Calculated properties

We ran PBE on Zn₂CdMg₇S₆Se₄ [P1] (remark: doubtful: it includes the strain energy of another functional's geometry) and found that its energy of mixing ΔE_mix (reference states: Cd₄ZnS₃Se₂ and Mg₄ZnS₃Se₂, both in space group Imm2) is -0.538 meV atom⁻¹.